Computed values

With HSE06, we obtain for Ga2AgCuW4 (space group Pm) (+3% biaxial strain in (001), no Poisson relaxation) a calculated band gap of 0.00 eV. Calculations on Cd2CaCs2S4 (space group C2/m) with GW (G₀W₀@r2SCAN) yield a calculated band gap of 3.53 eV. Calculations on SnSb2Te4 (space group R-3m) (-0.75% uniaxial strain parallel to [1-100]) with OFR2 yield a calculated band gap of 0.33 eV. With r2SCAN, we obtain for Tl2ScYS4 (space group P2/m) a calculated band gap of 1.25 eV. With revM06, we obtain for ordered Zr0.75Ti0.25O2 (space group I-42m) a calculated band gap of 7.39 eV. Calculations on MnTaSe5 (space group P2_1/m) (+1.5% uniaxial strain parallel to [010]) with HSE12s (remark: not the ground state) yield a calculated band gap of 0.00 eV. With M11, we obtain for AlLaCaS4 (space group P2_1/m) a calculated band gap of 7.29 eV. With HSEsol, we obtain for Pd5FeSb (space group P4/mmm) (-2.25% uniaxial strain parallel to [110]) a calculated band gap of 0.00 eV. Calculations on C4N5Se3 (space group P-1) (+1% biaxial strain in the (001) plane) with HSE06+D3(BJ) yield a calculated band gap of 0.00 eV. With HSE06, we obtain for Al5AgMoNb (space group Pmm2) a calculated band gap of 0.00 eV. Calculations on Hf3PO (space group Cmcm) (with the lattice vectors of Hf3PN) with HSE06 yield a calculated band gap of 0.00 eV. Calculations on Cd5BeO6 (space group P3m1) with HSE06 yield a calculated band gap of 1.32 eV.